{"formula": "Sr4AsBiO", "sg": "I4mm", "xc": "HISS", "V/N [Å³/atom]": 29.7}